Simulation summary

RbK2CuSi4 [No. 40] by r²SCAN → density 2.38 g/cc, energy above the convex hull of competing phases 20 meV per atom, cohesive energy 3.22 eV/atom
Cd3SiO5 [No. 215] by HSE → volume per atom 13.0 A^3/atom
antiperovskite Ni3InN by PBEsol, at 300 K with vibrations → mean atomic volume at room temperature from the PBEsol functional with lattice vibrations 11.29 A^3/atom
Na2LiSb [P63/mmc] by HSE06 with spin-orbit coupling → E_g (HSE06+SOC) 1.13 eV, E_inv (HSE06, negative for inverted bands) 1.13 eV
MgPH [C2] by r²SCAN → largest squared coupling factor of the longitudinal thickness mode 0.7 %, largest d_33 over all crystal orientations 2.7 pC/N, maximum longitudinal piezoelectric constant e_33 0.18 C/m2, maximum e31,f 0.37 C/m2, g_33,max 35.9 mV m/N, largest ratio of the squared effective piezoelectric coefficient e31,f to the absolute permittivity 1.6 GPa
YbNiH3 [Pm-3m], wavelength: 633, thickness: 10 by r2SCAN, from the optical spectrum → free-carrier plasma energy 3.90 eV
V2OsBe3 [No. 194] by r²SCAN → formation enthalpy -0.23 eV/atom
Sc2O3 [No. 167] by HSE → calculated smallest valence-to-conduction band separation at the same k-point 6.18 eV; vs measured: Sc2O3 (Ia-3): band gap = 5.9 eV (single crystal)
NaAgWO4 [No. 4] by r²SCAN → formation enthalpy -1.82 eV/atom
GaCr3S6 [No. 146] by r²SCAN → hole effective mass in the heaviest direction 1.59 m_e, energy separation to the next band at the valence band maximum 0.23 eV, minimum interband spacing to the next-higher band over near-edge electron states 0.22 eV, minimum VB1–VB2 splitting over states near the VBM 0.14 eV
YAc2ScO6 [R3] by r²SCAN → static k value 33.7
CaBe2As2 [No. 164], temperature: 300, grain: 50 by r2SCAN+rVV10 → lattice contribution to the thermal conductivity at room temperature, maximized over direction (Boltzmann equation, r2SCAN functional) 34.21 W/mK, direction-averaged phonon thermal conductivity of the isotopically pure crystal at room temperature from the Boltzmann transport equation with r2SCAN 29.03 W/mK, 4-phonon to total scattering rate ratio for heat-carrying modes (phonon BTE, r2SCAN, 300 K) 12 %, cutoff MFP giving half of the total lattice thermal conductivity at room temperature by the BTE with the r2SCAN meta-GGA 57.5 nm, lattice thermal conductivity relative to bulk for a grain size of 50 nm at room temperature (dispersion-corrected r2SCAN) 46 %
LiHBrCl [No. 31] by r²SCAN → formation enthalpy -1.15 eV/atom
CuTe2Br [No. 14] by r2SCAN+rVV10 → net magnetic moment μ 0.00 Bohr magnetons per atom
Ca2ThSb2I2 [No. 166], carriers: electrons by HSE06 with spin-orbit coupling where it matters → electron effective mass 0.45 m_e
CaAu4Zn2 [No. 139] by r2SCAN+rVV10 → plasma frequency maximized over polarization directions 5.56 eV, ħω_p,max − ħω_p,min 0.01 eV